| compound | system | method | remark | solute-induced change in the work of separation per solute atom in the Rice-Wang model, solute staying where cleavage leaves it (negative = embrittling) [eV] | change in work of separation per area, solute retained at the site exposed by cleavage [J/m²] |
|---|---|---|---|---|---|
| S at the Σ5 (001) twist grain boundary in bcc Mo | one solute atom per 0.99 nm² | r²SCAN | only its sign was checked against measurements | -2.33 | -0.38 |